DFT results

trigonal MgZn5S4Se2 (P3m1), 2 GPa
functional: AK13
CBM effective mass: 0.30 m_e

Y2ScGaN4 (Fmmm)
functional: PBEsol
CBM effective mass: 0.21 m_e

defect chalcopyrite HgGa2Se4 (I-4), uniaxial ε_[001] = +3%, ε_⊥ = 0
functional: LDA
CBM effective mass: 0.10 m_e

Mg2Al2Se5 (P-3m1)
functional: r2SCAN
CBM effective mass: 0.21 m_e

rhombohedral BiTlF6 (R-3)
functional: AM05
CBM effective mass: 0.83 m_e

triclinic C7H3ClN2O2 (P-1), ε_biax = +2.25% in the (001) plane
functional: r2SCAN+D3(BJ)
CBM effective mass: 8.24 m_e

orthorhombic Al5GaP5As (Pmm2), +2.25% shear, axes [001] and [010]
functional: HSE12s
CBM effective mass: 0.31 m_e

rhombohedral MgLa2SnO6 (R-3)
functional: PBEsol
CBM effective mass: 0.69 m_e

rhombohedral ordered Sn0.125Si0.875C (R3m), ε_biax = +1% in the (0001) plane
functional: PBEsol
CBM effective mass: 0.54 m_e

H2InCl5 (P1)
functional: rev-vdW-DF2
CBM effective mass: 0.76 m_e

triclinic C18H4F4N4Te4 (P-1)
functional: HSE06+D3
remark: doubtful
CBM effective mass: 2.52 m_e

tetragonal ordered MgSe0.5S0.5 (P-4m2), uniaxial strain ∥ [100]: -1%
functional: mBEEF
CBM effective mass: 0.30 m_e

α-CF4 (C2/c), at 1.5 GPa
functional: LDA
CBM effective mass: 1.77 m_e

tetragonal NaIn3As2Se2 (P-4m2)
functional: SG4
remark: doubtful: the gap is so narrow that the bands may be inverted
CBM effective mass: 0.05 m_e

monoclinic SrCa5Te6 (C2/m)
functional: PBEsol
remark: doubtful
CBM effective mass: 0.34 m_e

tetragonal CHN (I4mm), at 1 GPa
functional: optB86b-vdW
CBM effective mass: 1.62 m_e

InScZnO4 (R3m), -2% biaxial strain in the (0001) plane
functional: PBEsol
CBM effective mass: 0.27 m_e

Cs2Cu2Cd2Se3S (Cm), +2.25% uniaxial strain along [100], other dimensions held
functional: r2SCAN
CBM effective mass: 0.31 m_e

GeHfO3 (Pm-3m)
functional: HSE06
CBM effective mass: 0.30 m_e

tetragonal SrPbSn2O6 (I-42m)
functional: LAK
CBM effective mass: 0.38 m_e

AgHgSI (Pmma), +2.4% biaxial strain in the (001) plane
functional: HSE06
CBM effective mass: 0.26 m_e

orthorhombic ordered CdPbSSe0.5Te0.5 (Amm2)
functional: PBEsol
CBM effective mass: 0.36 m_e

tetragonal ordered Cs0.25Rb0.25K0.5SrBi (I4mm), +1.6% (001) biaxial strain, out-of-plane dimension fixed
functional: GLLB-SC
CBM effective mass: 0.21 m_e

trigonal Al2TeO6 (P-31m), ε_biax = +1.5% in the (11-20) plane
functional: r2SCAN
CBM effective mass: 0.33 m_e